GeHfS2SiZr in P-4m2, No. 115, (2,2) superlattice by PET-OMat-S (machine-learned potential) → formation enthalpy -1.14 eV per atom
cubic LaAlO3 in Pm-3m by DFT (r2SCAN) → electron effective mass 0.53 mₑ
ordered Hf0.5Zr0.5C in P-6m2, No. 187 by DFT (LDA) → formation enthalpy -0.82 eV per atom
CoGeLa2MnSi in Pm, No. 6, (2,2) superlattice by BLYP (remark: doubtful: the average over energy may be far from the value at the Fermi level itself, and can even change the other way) → electronic density of states near the Fermi level (within about 0.4 eV) 0.852 states/eV per atom, spin polarization near the Fermi level -20.09 %